Simulation summary

Calculations on ZrTi3Pt4Pd8 in I4/mmm, #139 with PET-OMAD-S (machine-learned potential) yield a transverse elastic wave velocity in the polycrystal of 2.741 km s⁻¹ and an elastic-constant Debye temperature TD of 370.4 K.
With PBEsol, we obtain for Cd5SSeTe3 in Cm a transverse elastic wave velocity in the polycrystal of 1.618 km s⁻¹ and an elastic-constant Debye temperature TD of 172.9 K.
With r2SCAN, we obtain for Cu4In4TeSe3S4 in P1, #1 a transverse elastic wave velocity in the polycrystal of 2.104 km s⁻¹ and an elastic-constant Debye temperature TD of 245.2 K.
Calculations on LiSrMgSiN3 in C2/m, #12 with PBEsol yield a transverse elastic wave velocity in the polycrystal of 4.388 km s⁻¹ and an elastic-constant Debye temperature TD of 626.6 K.